First-principles data

## neutral OV center in 3C-SiC with two Ge cap atoms under (−0.5, −0.5, −1.5)% strain
ΔSCF r²SCAN with transition dipole from the orbitals results
radiative lifetime: 27.6 ns

## NiSi₂ (nickel disilicide) [Pnnm], (011)-oriented surface, ISPIN = 1
r2SCAN results
work function: 4.7 eV
measured: NiSi2 (Fm-3m): work function = 5.03 eV

## I₆K₃Lu [C2]
HSE06 results
theoretical least direct gap: 4.85 eV

## Ba3(BO3)P [P63/mmc]
r2SCAN results
magnetic moment: 0.0 μB per atom

## CN|Si3|Br at +2% strain with 20×10¹² holes per cm²
Our DFT code (LDA, rigid bands) results
Stark shift of the gap: -51 meV
gate voltage: -6.25 V
capacitance-equivalent thickness: 1.78 nm

## configuration 440080 of the (+1 C, +1 N, +1 H, −1 O) defect in m-ZrO₂
Our DFT code (PBEsol) results
energy from the start: -0.72 eV

## Mo₂C (dimolybdenum carbide) [Pbcn]
r2SCAN results
density: 9.09 g/cm³
energy above competing phases: -28 meV/atom
cohesive energy: 6.42 eV/atom
states at Fermi level: 0.51 per eV per atom
measured: density = 8.9 g/cm³ (α); Mo2C (β, hexagonal, P63/mmc): cohesive energy = 7.18 eV per atom (atomization energy from thermochemical data at 298 K)

## Al₂K₂O₁₀Si₃ [Fdd2]
r2SCAN results
formation energy: -3.0 eV per atom

## As₄Bi₃O₁₆Y [P4̄m2]
r2SCAN results
electronic permittivity by r2SCAN: 4.14

## B₂GaO₆Tl [R3̄]
r²SCAN+rVV10 results
formation energy: -2.1 eV per atom

## YBiCl6 [Amm2]
r²SCAN+rVV10 results
electron effective mass: 0.65 electron masses

## ZnTe grown at 1000 °C (anion share 0.3) with P at a doping level of 10^19 cm⁻³
HSE (33% exact exchange) defect energies in mass action results
log10 of the holes per cm³: 19.00

## BaCaH₆Li₂ [R3]
r2SCAN results
formation energy: -0.6 eV per atom

## NaTaF₆ (sodium hexafluorotantalate) [R3̄]
r2SCAN results
formation energy: -3.5 eV per atom

## K₂Nb₂O₉Rb₆ [P1̄]
LDA results
magnetic moment: 0.0 μB per atom

## (110) ClLiO₄Te₂ surface [P4/mmm]
band alignment in G0W0 (on r²SCAN's bands) results
ionisation energy by G0W0: 7.55 eV
electron affinity by G0W0 at the most stable face: 5.94 eV

## ZnTe with 10% CdTe, doped with 10^16.67 cm⁻³ P, grown at 700 °C with anion share 0.2
Our DFT code (r²SCAN) results
remark: an upper limit
log10 of the compensating charge per cm³: 12

## Cd primary knock-on atom in GaSb strained by −2.5%
VASP (LDA) results
displacement threshold: 6.78 eV
least electron energy that displaces: 274 keV
barrier against return: 0.312 eV
pair's relaxation volume: -19.4 Å³

## Pt2BiSb [P-6m2]
r2SCAN results
formation energy: -0.3 eV per atom

## (100) In₃Lu surface [Pm3̄m]
PBE results
surface energy: 0.8 J/m²

## CsF₄Ga [Pmmn]
r2SCAN results
magnetic moment: 0.0 μB per atom

## Si, doped with 10^19 cm⁻³ B, grown at 1200 °C
HSE (25% exact exchange in Si, 33% in Ge) defect energies in mass action results
log10 of the holes per cm³: 19.00
log10 of the solubility per cm³: 19.68
supersaturation: -0.285 eV

## ClErF₂ [P4₂/mnm]
PET-OMat corrected by r²SCAN, by classical dynamics results
remark: an upper limit
log ionic conductivity of F (or its upper limit) at 800 K in the perfect crystal: -3.64 log₁₀ of S/cm

## AlN: AlN with 1 Ge, 1 O and 1 H added, and 1 Al and 2 N removed, structure ae5b60
r2SCAN results
energy from the start: -1.17 eV